Within HSE, the (10-10) surface of Ca2Mg6Y (P6/mmm) (7.9 Å film) is found to have a work function Φ of 3.3 eV.
Within r²SCAN, BeBaPH (P3m1, trigonal) is found to have a formation energy from the elements of -0.8 eV atom⁻¹.
Within r²SCAN, Hg substituting for Zn in wurtzite ZnTe (P63mc) (1 in 18) is found to have a substitution energy of 0.8 eV.
Co₇Ni₂ intermetallic (P-31m, trigonal) was studied in EAM (force field), where its incompressibility equals 208 GPa.
The (11-20) surface of InAl4AsSb4 (R3m) (4.3 Å film) was studied in MS1 (remark: doubtful: it includes the strain energy of another functional's geometry), where its surface energy equals 0.5 J m⁻².
The (101) surface of Zr₂Sn intermetallic (I4/mcm, tetragonal) (d_slab = 6.6 Å) was studied in GGA-PBEsol, where its near-Fermi-level density of states (DOS, window half-width ≈ 0.2 eV) equals 1.235 states/eV per atom.
The (110) surface of Rh5InAl4 (P4/mmm) (8.4 Å film) was studied in optB86b-vdW, where its work function Φ equals 4.9 eV.
W₃TaS₂Se₆ (Pm, monoclinic) was studied in optB88-vdW, where its near-Fermi-level density of states (DOS, window half-width ≈ 0.4 eV) equals 0.271 states/eV per atom.
ZnMgSiGeO₆ (Cm, monoclinic) was studied in GGA-PBEsol (remark: doubtful), where its directional harmonic mean hole mass ⟨1/m_h*⟩⁻¹ equals 1.467 mₑ.
Hᵢ⁰ in BaAu₄In₆ intermetallic (P-6m2, hexagonal) (calculated in a cell of 33 atoms) was studied in HSE, where its near-Fermi-level density of states (DOS, window half-width ≈ 0.4 eV) equals 0.319 states/eV per atom.
The (100) surface of Sr2CeO4 (Pbam) (6.1 Å film) was studied in HSE, where its computed minimum direct band gap equals 3.049 eV.
The (11-20) surface of KPF₆ (potassium hexafluorophosphate) (R-3, rhombohedral) (d_slab = 7.3 Å) was studied in r²SCAN, where its mean nearest-neighbour (NN) spacing equals 1.760 Å, its separation of the film's two opposite outermost atomic planes equals 6.043 Å and its shortest interatomic contact equals 1.598 Å.
The (110) surface of titanium iridium cobalt silicide TiIrCoSi (F-43m, cubic) (d_slab = 8.3 Å) was studied in r²SCAN (remark: not the ground state), where its mean nearest-neighbour (NN) spacing equals 2.482 Å, its separation of the film's two opposite outermost atomic planes equals 6.488 Å and its shortest interatomic contact equals 2.418 Å.
Within rMS-RPBEl, Ag(Sb) in famatinite-type Cu₃SbSe₄ (1/4 substitution) is found to have a near-Fermi-level density of states (DOS, window half-width ≈ 0.4 eV) of 0.458 states/eV per atom.
a Ta₂CN(11-20) slab (P3m1, trigonal) (d_slab = 9.7 Å) was studied in GGA-PBEsol, where its work function Φ equals 4.0 eV.
Within MACE-MPA-0 (machine-learned potential), the (010) surface of titanium iron silicide TiFeSi (Pnma, orthorhombic) (d_slab = 5.8 Å) is found to have a surface energy of 2.5 J m⁻².
The (010) surface of Ca₂AgCu₂ intermetallic (C2/c, monoclinic) (d_slab = 5.6 Å) was studied in HSE, where its computed energy gap equals 0.0 eV.
Sn(Rh)⁰ (9-fold site) in HfRhSn intermetallic (P-62c, hexagonal) (vs. pure elements, 36 atoms/cell) was studied in PET-OMat-S (machine-learned potential), where its formation energy E_f equals 3.7 eV.
Within GGA-PBEsol, the (110) surface of MgSnBi₂ intermetallic (I-42d, tetragonal) (d_slab = 9.5 Å) is found to have a computed minimum direct band gap of 0.446 eV.
A thin (001)-oriented layer of silver tin manganese telluride AgSnMnTe₃ (~9 Å thick, indexed on the ordered crystal's axes) was studied in LDA, where its near-Fermi-level density of states (DOS, window half-width ≈ 0.2 eV) equals 0.248 states/eV per atom, its electron spin polarization in an energy window around E_F equals 89.32 % and its highest spin moment of any atom equals 4.175 μ_B.
Within r²SCAN, V(As)⁰ (site 2 of 2) in Y₆As₃TeS₂ (C2/m, monoclinic) (calculated in a cell of 36 atoms) is found to have a near-Fermi-level density of states (DOS, window half-width ≈ 0.4 eV) of 0.364 states/eV per atom.
Within r2SCAN+SOC, β-tungsten monoboride (Cmcm, orthorhombic) is found to have a near-Fermi-level density of states (DOS, window half-width ≈ 0.4 eV) of 0.357 states/eV per atom.
The (0001) surface of Rh₃Pt intermetallic (P6₃/mmc, hexagonal) (d_slab = 6.6 Å) was studied in r2SCAN+SOC, where its near-Fermi-level density of states (DOS, window half-width ≈ 0.2 eV) equals 1.814 states/eV per atom.
a Cd₆Se₅Te(10-10) slab (P31m, trigonal) (d_slab = 13.1 Å) was studied in PET-OMAD-S (machine-learned potential), where its surface energy equals 0.3 J m⁻².
Within optB88-vdW, the (010) surface of hafnium niobium molybdenum carbide HfNb₂MoC₄ (C2/m, monoclinic) (d_slab = 7.9 Å) is found to have a near-Fermi-level density of states (DOS, window half-width ≈ 0.2 eV) of 0.529 states/eV per atom.
Within LDA, Sn₃GeS₄Se₂Te₂ (Cm, monoclinic) (remark: doubtful: it includes the strain energy of another functional's geometry) is found to have a formation energy from the elements of -0.3 eV atom⁻¹.
Within r²SCAN, SrRa₂Po₃ (P-3m1, trigonal) is found to have a formation energy from the elements of -1.8 eV atom⁻¹.
A 2D sheet of PbInClI₂ was studied in sX-LDA, where its ionisation energy equals 6.0 eV.
Cd(Al) (next to 5 Al, 8 Cu and 1 Zr) in ZrCu₇Al₅ intermetallic (Cm, monoclinic) (1/10 substitution) was studied in r2SCAN+rVV10, where its substitution energy equals 1.0 eV.
Within MACE-MPA-0 (machine-learned potential), Ba₃P₂O₂Se₆ (P-3m1, trigonal) is found to have a cell volume per atom of 29 Å^3/atom.
Ga(Ge) in strontium palladium silver germanide SrPdAgGe₂ (I-4m2, tetragonal) (1/10 substitution) was studied in r²SCAN, where its unit-cell edge length a equals 4.464 Å, its c-axis length equals 10.33 Å, its mean dopant-site bond length (CN = 5) equals 2.576 Å and its change in average atomic volume equals 0.161 %.
Rh substituting for Ta in Ba2BiTaO6 (R-3) (1 in 4) was studied in GGA-PBEsol, where its unit-cell edge length a equals 6.039 Å, its c-axis length equals 14.55 Å, its mean dopant-site bond length (CN = 6) equals 1.987 Å and its change in average atomic volume equals -1.366 %.